melt-quenched amorphous Hf–Si–Al–O–N (21 at.% Hf, 15.2 at.% Si, 2.7 at.% Al, 30.6 at.% O and 30.6 at.% N) was studied in r²SCAN+rVV10 (remark: a learned potential made the glass), where its density d equals 7.08 g/cm^3.
Within r²SCAN+rVV10, melt-quenched amorphous Si:H (57 at.% Si and 43 at.% H, 1.769 g/cm3) (remark: a learned potential made the glass) is found to have an electronic dielectric constant of 7.63 and a relative permittivity ε<sub>r</sub> (static) of 8.83.
melt-quenched amorphous Hf–Al–Zr–O–N (19.5 at.% Hf, 11.5 at.% Al, 8.8 at.% Zr, 33.1 at.% O and 27.1 at.% N) was studied in r²SCAN+rVV10 (remark: a learned potential made the glass; this method failed its lab check; its conductivities tend to be low), where its Allen-Feldman thermal conductivity at 600 K equals 0.979 W/mK.
melt-quenched amorphous carbon (2.484 g/cm3) was studied in r²SCAN+rVV10 (remark: a learned potential made the glass; this method failed its lab check; its conductivities tend to be low), where its Allen–Feldman (AF) thermal conductivity at room temperature equals 2.03 W/mK and its coefficient of thermal diffusivity at room temperature equals 1.11 mm²/s.
melt-quenched amorphous Sn–Ga–Hf–O (23.5 at.% Sn, 7.3 at.% Ga, 3.8 at.% Hf and 65.5 at.% O) was studied in r²SCAN+rVV10 (remark: a learned potential made the glass), where its volumetric mass density equals 6.638 g/cm^3, its Young's modulus equals 128.880 GPa, its average cation coordination number equals 5.726, its average bond length equals 2.047 Å and its energy of formation equals -2.003 eV per atom.
melt-quenched amorphous Hf–Ti–Te–O (6 at.% Hf, 2.3 at.% Ti, 25 at.% Te and 66.7 at.% O) was studied in r²SCAN with HSE06's shift (remark: a learned potential made the glass), where its calculated Tauc gap equals 3.646 eV and its refractive index at 633 nm equals 2.131.
Within r²SCAN with HSE06's shift, melt-quenched amorphous In–Mg–O (33.7 at.% In, 7.9 at.% Mg and 58.4 at.% O) (remark: a learned potential made the glass) is found to have a refractive index at 633 nm of 2.088.
Within r2SCAN meta-GGA, amorphous Co56Al19Ga14Zr11 (remark: a learned potential made the glass) is found to have a density d of 7.28 g/cm^3.